## Ti3Ru [Immm, no. 71], on the lattice of Zr3Ru
r2SCAN results
remark: without LO-TO splitting
highest optical phonon frequency at Γ: 175 cm-1